Q: What does PBE+D3(BJ) give for ordered Ga0.5Al1.5O3 (No. 146)?
A: The electron effective mass is 0.38 m0.

Q: What does r2SCAN meta-GGA give for calcium lanthanum sulfide (No. 122) (+2% (001) biaxial strain) (remark: doubtful: the result may have an error that comes from the set-up or the analysis)?
A: The electron effective mass is 0.77 m0.

Q: What does r²SCAN+D4 give for ordered ZnSe0.4Te0.6 (No. 8)?
A: The electron effective mass is 0.12 m0.

Task: estimate the DFT-LDA result for ordered PbZr0.5Ti0.5O3 (No. 38) (uniaxial [010] strain of -2%).
Answer: electron effective mass 0.32 m0

Q: What does vdW-DF-cx give for Pb2TiSnO6 (P4/mmm)?
A: The electron effective mass is 0.72 m0.

Q: What does PBE+D3 give for Sn3SiC4 (P-43m)?
A: The electron effective mass is 0.51 m0.

Q: What does PBEsol+U give for CuAlAsCl (No. 160) (-2.4% (0001) biaxial strain)?
A: The electron effective mass is 0.22 m0.

Task: estimate the GFN1-xTB (tight binding) result for a sheet of WMoSe4 (-1.6% biaxial strain in its plane).
Answer: electron effective mass 0.74 m0

Q: What does PBE+D3(BJ) give for ordered In0.5Ga0.5S0.5Se0.5 (No. 8)?
A: The electron effective mass is 0.23 m0.

Q: What does vdW-DF give for SnCdO2 (tin cadmium oxide) (No. 99)?
A: The electron effective mass is 0.60 m0.

Task: estimate the GGA-PBE result for InAl2GaPAs3 (Pm).
Answer: electron effective mass 0.07 m0

Task: estimate the GLLB-SC result for a sheet of ordered W0.5Mo0.5S2 (biaxially strained in plane by +1%).
Answer: electron effective mass 0.35 m0

Task: estimate the GGA-PBEsol result for ordered LiTa0.5Nb0.5O3 (No. 5) (ε = +3.6% along [010], all other strain components zero) (remark: doubtful).
Answer: electron effective mass 2.77 m0

Task: estimate the PBEsol+D3 result for ordered Mg0.4Zn0.6O (No. 160) (uniaxial [0001] strain of -3%).
Answer: electron effective mass 0.22 m0

Q: What does PBE+rVV10L give for HgHF (No. 216)?
A: The electron effective mass is 0.23 m0.

Task: estimate the mBJ result for GaAlP2 (Cm) (remark: doubtful).
Answer: electron effective mass 0.38 m0

Q: What does GGA-PBE give for cubic cesium tin bromide (No. 221)?
A: The electron effective mass is 0.14 m0.

Task: estimate the GGA-PBE result for ordered Cd0.5Zn0.5Te (No. 156) (uniaxial [11-20] strain of -3%).
Answer: electron effective mass 0.06 m0

Task: estimate the DFT-LDA result for NaLiS2 (P63/mmc) (+0.75% biaxial strain in the (0001) plane).
Answer: electron effective mass 0.36 m0

Q: What does DFT-LDA give for As2O5 (Fdd2) (+2.4% biaxial strain in the (100) plane, other dimensions held)?
A: The electron effective mass is 0.65 m0.

Q: What does PW91 give for a sheet of ordered W0.5Mo0.5SSe (biaxially strained in plane by +2.25%)?
A: The electron effective mass is 0.37 m0.

Q: What does GGA-PBE give for MgSnZn2O4 (P-42m) (-0.8% uniaxial strain along [001]) (remark: doubtful)?
A: The electron effective mass is 0.42 m0.

Task: estimate the GGA-PBEsol result for calcium cyanamide (No. 166).
Answer: electron effective mass 0.61 m0

Q: What does GGA-PBEsol give for GaScAl2O6 (R3) (-1.5% biaxial strain in the (0001) plane)?
A: The electron effective mass is 0.45 m0.